Within B3LYP-D4/C-PCM with no outer waters, GaF(OH)(H2O)4⁺ (aq) (geometry: octahedral, multiplicity: 1) is found to have a Ga-F distance of 1.844 Å, a d(Ga–OH) of 1.853 Å, a shortest Ga–O(water) distance of 2.068 Å and a maximum Ga–O(water) bond length of 2.090 Å.

A Ru atom (bonded to H and 10 C) of intact adsorbed RuCp2 on Ir(111), with a quarter layer of O in fcc hollows (2×2) (coverage 0.98 per nm²) was studied in RPBE ΔSCF on r²SCAN+rVV10 geometries (remark: not checked against measurements; partly dissociated, with a bond stretched by over 18%; less sure for a transition metal in a compound), where its core-level Ru 3d5/2 binding-energy shift (relative to Ru bonded to 10 C in gaseous RuCp2, after adding the adsorbate-free surface's work function) equals 0.58 eV.

An I atom (bonded to Zr; accepting 2 H bonds from O; one of 4 alike) of intact adsorbed ZrI4 on hydroxylated α-Al2O3 (0001) facet with bridge-bonded OH at a surface concentration of 15.3/nm² (coverage = 0.73/nm2) was studied in HSE06 ΔSCF on r²SCAN+rVV10 geometries (remark: not checked against measurements), where its EB(I 3d5/2) − EB(I 3d5/2, I bonded to Zr in ZrI4 gas) equals -3.40 eV.

Al on Zn's site next to interstitial O in InGaZnO4 (space group P2/m) (Ga and Zn ordered in rows, charge 0, spin 1/2, about C1 symmetry, nucleus: In with 6 O at 2.16 to 2.23 Å, 3.44 Å from the atom with the most spin) was studied in DD-PBE0 on HSE06 geometries (remark: this charge is never the stable one), where its quadrupolar coupling constant CQ of ¹¹⁵In equals 138 MHz and its Voronoi spin population of the atom equals 0.000 electrons.

the gas-phase EI fragmentation pathway RhCl(PF3)2 + e⁻ → [RhCl(PF3)]⁺ + PF3 + 2e⁻ was studied in PBE0-D3(BJ)//ωB97X-D3(BJ) (remark: not checked against measurements), where its 0 K thermochemical threshold energy equals 10.69 eV.

Within hybrid DFT (HSE06), a substitutional Na impurity at the Ga site in gallium mononitride (charge -1, spin 1/2, about Cs symmetry, nucleus: Ga with 4 N at 1.94 to 1.95 Å, 3.43 Å from the atom with the most spin) is found to have a CQ(⁶⁹Ga) of 2.04 MHz, a η_EFG of 0.85, a Voronoi spin population of the atom of -0.002 electrons, a net s-electron spin within the atom's projector augmented-wave sphere of -0.001 electrons and a p-projected spin magnetization within the atom's PAW sphere of -0.001 electrons.

monoclinic Hf0.5Zr0.5O2, space group P21/c (epitaxially strained to the (111) plane of the polar phase at +1% biaxial strain, in its own lowest-energy orientation, single Hf16Zr16O64 SQS) was studied in HSE06 on r²SCAN+rVV10 geometries (remark: not checked against measurements), where its energy difference from the polar Pca2_1 film, E − E_film(Pca2_1) equals 29.6 meV per formula unit.

Within DD-RSH-CAM, Cu on Ta's site in Ta3N5 (space group Cmcm) (on the 8f site with 6 N neighbours at a mean 2.09 Å) (remark: less sure for a partly filled d or f shell; this method missed its lab check) is found to have a (2+/+) double donor level above the valence band of 0.58 eV, a (2+/+) double donor level below the conduction band of 1.72 eV, a (+/3-) transition level above the valence band of 1.39 eV and a (+/3-) transition level below the conduction band of 0.91 eV.